Simulation summary

amorphous SiO2 bearing 4.1 silicon-bound CH3 groups per square nanometer, B atom (in BF2; bonded to 2 F, and to C of the surface) of reacted BF3 (split into CH3BF2 (with CH3 from the slab, with no bond to the surface) and F (on Si)), areal coverage of 0.69 per square nanometer by r2SCAN+rVV10 (remark: one small patch, and a learned potential made the glass; other products may be lower) => B–F bond length 1.33 Å, B(adsorbate)-C(surface) bond distance 1.55 Å, height along the surface normal, measured from the adsorbate-free slab's topmost heavy atom -1.2 Å